cubic perovskite CsVF3
functional: PBEsol+D3(BJ)-ATM
atomic volume: 14.7 Å³/atom

rhombohedral Ge4SnTe5 in R-3m, no. 166
functional: rev-vdW-DF2
remark: doubtful
effective mass of electrons: 0.06 m_0